Calculated properties

DD-RSH-CAM predicts that a vacancy on the oxygen sublattice in ordered Mg0.5Zn0.5O in R-3m (remark: further charges may be stable) has a (+1/+2) CTL above the VBM of 3.61 eV, a (+1/+2) CTL below the CBM of 2.44 eV, a (0/+1) CTL above the VBM of 4.05 eV and a (0/+1) CTL below the CBM of 2.00 eV. r²SCAN gives a (10-11)-oriented surface of 2H delafossite copper indium oxide (top layer half a layer of In, then O) an outward shift δz of outer In atoms with respect to mid-slab of -0.20 Å. r2SCAN with HSE06 band edges predicts that a tungsten atom occupying a tantalum lattice site in Li8TaNb7O24 in R3 (remark: further charges may be stable) has a (0/+1) CTL above the VBM of 4.21 eV and a (0/+1) CTL below the CBM of 0.83 eV. r²SCAN predicts that the (101) surface of Ni2GeSi in Pmn21 (ending in Si over Ni) has a workfunction of 4.73 eV.